{"formula": "Li2GdAlNb20O32", "sg": "P1", "xc": "HSE06", "computed Eg (direct) [eV]": 1.20}
{"formula": "orthorhombic PtNi3Mg2", "sg": "Cmcm", "case": "(130) surface", "xc": "r2SCAN", "work function Φ [eV]": 4.19}
{"formula": "HfWNi6", "sg": "P63/mmc", "xc": "r2SCAN", "bulk elastic modulus [GPa]": 233}
{"formula": "tetragonal Ta2Ba3O7", "sg": "I4/mmm", "xc": "r2SCAN", "bulk elastic modulus [GPa]": 148}